Calculated properties

Q: What does r2SCAN give for ordered Sc$_{0.25}$In$_{0.5}$Ga$_{0.25}$N(010) surface [#8] (film 6.4 angstroms in thickness)?
A: The ⟨d$_{NN}$⟩ is 2.055 Å, the film thickness measured between the outermost atomic centers is 5.169 Å and the min. internuclear distance is 1.886 Å.

Task: estimate the r2SCAN result for Ca$_{2}$Hf$_{3}$O$_{8}$(100) surface [#12] (film 5.2 angstroms in thickness).
Answer: ⟨d$_{NN}$⟩ 2.072 Å, film thickness measured between the outermost atomic centers 3.889 Å and min. internuclear distance 2.053 Å

Q: What does HSE06 give for ordered Mg$_{0.75}$Zn$_{0.25}$O(100) surface [#129] (film 4.5 angstroms in thickness)?
A: The ⟨d$_{NN}$⟩ is 2.052 Å, the film thickness measured between the outermost atomic centers is 2.927 Å and the min. internuclear distance is 2.023 Å.

Q: What does PBEsol give for the (110) surface of Mn3Co5Ni2 [P4/mmm] (5.2 Å film) (remark: not the ground state)?
A: The ⟨d$_{NN}$⟩ is 2.430 Å, the film thickness measured between the outermost atomic centers is 4.156 Å and the min. internuclear distance is 2.383 Å.

Q: What does r2SCAN give for the (010) surface of PtNi3Si4 [P21/m] (8.5 Å film)?
A: The ⟨d$_{NN}$⟩ is 2.278 Å, the film thickness measured between the outermost atomic centers is 6.838 Å and the min. internuclear distance is 2.199 Å.

Task: estimate the r2SCAN result for Ti$_{2}$InN MAX phase(10$\bar{1}$0) surface (film 10.6 angstroms in thickness).
Answer: ⟨d$_{NN}$⟩ 2.273 Å, film thickness measured between the outermost atomic centers 10.27 Å and min. internuclear distance 1.995 Å

Task: estimate the r2SCAN result for Sc$_{5}$Ru$_{4}$Pt(101) surface [#123] (film 12.5 angstroms in thickness).
Answer: ⟨d$_{NN}$⟩ 2.679 Å, film thickness measured between the outermost atomic centers 11.81 Å and min. internuclear distance 2.608 Å

Task: estimate the PBEsol result for a (11-20) film of Ti2O3 (about 8 Å thick, with Se for the outermost O).
Answer: ⟨d$_{NN}$⟩ 2.058 Å, height difference Δz between the highest and lowest atoms 8.411 Å and distance from a substituted site to the nearest host atom in the film 2.490 Å

Task: estimate the r2SCAN result for Mg$_{4}$NiAu$_{2}$(10$\bar{1}$0) surface [#166] (film 5.2 angstroms in thickness).
Answer: ⟨d$_{NN}$⟩ 2.611 Å, film thickness measured between the outermost atomic centers 4.058 Å and min. internuclear distance 2.503 Å

Q: What does r2SCAN give for Zr$_{3}$GaN(110) surface [#63] (film 6.4 angstroms in thickness)?
A: The ⟨d$_{NN}$⟩ is 2.280 Å, the film thickness measured between the outermost atomic centers is 5.242 Å and the min. internuclear distance is 2.059 Å.

Task: estimate the PBEsol result for the (11-20) surface of IrCo3Ni [R3m] (5.1 Å film).
Answer: ⟨d$_{NN}$⟩ 2.354 Å, film thickness measured between the outermost atomic centers 3.748 Å and min. internuclear distance 2.325 Å

Q: What does PBEsol give for a (100) film of ZnIn8 (about 10 Å thick ({110} on the underlying cubic axes), with Mg for the outermost In)?
A: The ⟨d$_{NN}$⟩ is 3.068 Å, the height difference Δz between the highest and lowest atoms is 7.744 Å and the distance from a substituted site to the nearest host atom in the film is 3.028 Å.

Q: What does r2SCAN give for Zr$_{4}$C$_{2}$SbS(11$\bar{2}$0) surface [#187] (film 8.5 angstroms in thickness)?
A: The ⟨d$_{NN}$⟩ is 2.371 Å, the film thickness measured between the outermost atomic centers is 7.719 Å and the min. internuclear distance is 2.203 Å.

Q: What does PBEsol give for a (110)-oriented film of LaCN$_{2}$F (roughly 13 angstroms thick, using the ordered phase's crystallographic axes, outermost fluorine atoms replaced by chlorine)?
A: The ⟨d$_{NN}$⟩ is 1.712 Å, the height difference Δz between the highest and lowest atoms is 13.28 Å and the distance from a substituted site to the nearest host atom in the film is 2.791 Å.

Task: estimate the HSE06 result for Cs$_{2}$RhF$_{4}$Cl$_{2}$(100) surface [#139] (film 13.8 angstroms in thickness).
Answer: ⟨d$_{NN}$⟩ 2.306 Å, film thickness measured between the outermost atomic centers 13.06 Å and min. internuclear distance 1.886 Å

Q: What does r2SCAN give for Ag$_{3}$Cu(100) surface [#129] (film 4.3 angstroms in thickness)?
A: The ⟨d$_{NN}$⟩ is 2.650 Å, the film thickness measured between the outermost atomic centers is 3.015 Å and the min. internuclear distance is 2.399 Å.

Q: What does HSE06 give for the (11-20) surface of Rb2YScS4 [P-3m1] (5.9 Å film)?
A: The ⟨d$_{NN}$⟩ is 2.715 Å, the film thickness measured between the outermost atomic centers is 4.997 Å and the min. internuclear distance is 2.415 Å.

Q: What does r2SCAN give for TiMnFeCo(110) surface [#216] (film 4.0 angstroms in thickness) (remark: doubtful)?
A: The ⟨d$_{NN}$⟩ is 2.436 Å, the film thickness measured between the outermost atomic centers is 2.401 Å and the min. internuclear distance is 2.381 Å.

Q: What does PBEsol give for L12 Au$_{3}$Cu(311) surface (film 3.6 angstroms in thickness)?
A: The ⟨d$_{NN}$⟩ is 2.643 Å, the film thickness measured between the outermost atomic centers is 4.264 Å and the min. internuclear distance is 2.629 Å.

Q: What does r2SCAN give for ordered SnS$_{0.2}$Se$_{0.8}$(100) surface [#12] (film 6.0 angstroms in thickness)?
A: The ⟨d$_{NN}$⟩ is 2.694 Å, the film thickness measured between the outermost atomic centers is 4.905 Å and the min. internuclear distance is 2.463 Å.

Task: estimate the HSE06+D3 result for a nanosheet of PdSnSe$_{4}$ [#12] (4-layer-thick film).
Answer: ⟨d$_{NN}$⟩ 2.536 Å, height difference Δz between the highest and lowest atoms 20.14 Å and average interlayer spacing 5.721 Å

Q: What does r2SCAN give for Cu$_{6}$Al(10$\bar{1}$1) surface [#166] (film 11.2 angstroms in thickness)?
A: The ⟨d$_{NN}$⟩ is 2.477 Å, the film thickness measured between the outermost atomic centers is 10.36 Å and the min. internuclear distance is 2.440 Å.

Q: What does HSE06 give for ordered In$_{0.2}$Ga$_{0.2}$Al$_{0.6}$P(100) surface [#44] (film 5.9 angstroms in thickness)?
A: The ⟨d$_{NN}$⟩ is 2.368 Å, the film thickness measured between the outermost atomic centers is 4.482 Å and the min. internuclear distance is 2.327 Å.

Task: estimate the r2SCAN result for the (100) surface of MoNi2Si2 [P4/mbm] (16.8 Å film).
Answer: ⟨d$_{NN}$⟩ 2.378 Å, film thickness measured between the outermost atomic centers 15.54 Å and min. internuclear distance 2.255 Å